Calculated properties

crystal; space group; system; method; remark; volume [Å³/atom]
MgCdPbZnSe4; I-4; -; PBEsol; -; 28
ordered Sn0.75Ge0.25Se; Cm; P = 0.5 GPa; PBEsol; -; 30
Zr3In2Zn intermetallic; P4/mmm; -; LDA; -; 20
Zr2S; P-3m1; -; HSE12s; -; 20
LuScTa2O8 (lutetium scandium tantalum oxide); C2; -; PBEsol; -; 11
MgHfPtZn intermetallic; F-43m; -; optB86b-vdW; -; 17
Pb2F2ClBr; P4mm; -; PBEsol; -; 21
MgFeO2 (magnesium iron oxide); I4_1/amd; -; MACE-MPA-0 (machine-learned potential); doubtful: it relaxed to a cell whose proportions differ from the given one's by over 8%; 10
CaPd2PGe; I4mm; -; r2SCAN; -; 18
ordered Si2.5Ge1.5C; R3m; P = 2 GPa; GFN1-xTB (tight binding); -; 18
ZnRh2 intermetallic; Fd-3m; -; PET-OMat-S (machine-learned potential); -; 16
YFe2GeSi; I4mm; -; rMS-RPBEl; doubtful; 15